Computed values

| crystal | symmetry | case | theory | result |
|---|---|---|---|---|
| Ca2PdAl3 | P63/mmc | (0001) surface, ending in half a plane of Pd over Ca | r²SCAN | change in distance of the outermost Pd atoms from the slab midplane on relaxation -0.44 Å |
| In2(CN2)3 | R-3c, no. 167 | (01-12) surface plane, terminated by N over C | r²SCAN | change in distance of the outermost N atoms from the slab midplane on relaxation -0.13 Å |
| Ca2VN3 | C2/c, no. 15 | (10-1) surface plane, terminated by CaV over CaN2 | r²SCAN | change in distance of the outermost Ca atoms from the slab midplane on relaxation -0.59 Å; change in distance of the outermost V atoms from the slab midplane on relaxation -0.06 Å |
| Y5SbTe5 | C2/m, no. 12 | (001) surface plane, terminated by a half-occupied layer of Te over YTe | r2SCAN+rVV10 | change in distance of the outermost Te atoms from the slab midplane on relaxation 0.06 Å |